First-principles data

At the r2SCAN+rVV10 level, the etch step H(g) → H (on the site's neighbour N), with the surface's Si-N parted (the first reaction of H• near the Si-N back bond of (*N)2SiF2; once the site has reacted with 1 HF) on amorphous Si3N4 surface with 4.3 F/nm² and 4.3 NH/nm² (near the site: one N that starts bonded to Si at 1.72, Si at 1.74 and Si at 1.77 Å, 1.16 nm² cell) (remark: one patch of a glass that a learned potential made; one site of one small amorphous model; the surface is metastable, as it has a lower form) shows a zero-point vibrational energy (ZPVE) correction to the barrier height from the adsorbed state of 0.08 eV, a ZPE(TS) − ZPE(separated reactants) of 0.11 eV and a zero-point energy correction to the adsorption energy prior to reaction of 0.03 eV.
According to r2SCAN+rVV10, the reaction Si2Cl6(g) → Si2Cl5* + Cl* (dissociative adsorption) at the two atoms of one dimer (bare Ge and bare Ge) on H/Ge(001)-(2×1), H-covered everywhere but the reaction site (2.56 nm² cell) has a ZPE(TS) − ZPE(adsorbed state) of -0.01 eV, a ΔZPE of the transition state relative to the separated reactants of 0.00 eV, a ZPE correction to the adsorption energy of the unreacted adsorbed state of 0.01 eV and a zero-point energy correction to the reaction energy from the separated reactants to the product of 0.02 eV.
According to r2SCAN+rVV10, the etch step (*O)3SiF + H2O(g) → (*O)2SiF(OH) + *OH (H2O breaking the Si-O back bond) on α-quartz SiO2(10-10) with 7.6 vicinal silanols per nm² (1.31 nm² cell) has a zero-point vibrational energy (ZPVE) correction to the barrier height from the adsorbed state of -0.10 eV, a ZPE(TS) − ZPE(separated reactants) of 0.02 eV, a zero-point energy correction to the adsorption energy prior to reaction of 0.11 eV and a ZPE correction to the reaction energy (separated reactants → product) of 0.10 eV.
According to r2SCAN+rVV10, the etch step (*Si)Si(OH)3 + H(g) → *Si• + SiH(OH)3(g) (H• breaking the last Si-Si back bond) on H-covered Si(111) with one adatom bound to each topmost Si (1.15 nm² cell) (remark: a state is metallic, and so sensitive to the k-mesh) has a zero-point vibrational energy (ZPVE) correction to the barrier height from the adsorbed state of 0.12 eV and a ZPE(TS) − ZPE(separated reactants) of 0.14 eV.
At the r2SCAN+rVV10 level, the reaction CH3(g) + H* → CH4(g) (abstraction by a radical) at a surface Ge atom next to Si on H-terminated Si(001)-(2×1) (2.36 nm² cell) shows a ZPE contribution to Ea (from the adsorbed state) of 0.00 eV, a zero-point energy of the transition state relative to that of the isolated reactants of 0.03 eV, a ZPE correction to the pre-reaction adsorption energy of 0.03 eV and a zero-point contribution to the reaction energy, with reactants and products each at infinite separation of 0.20 eV.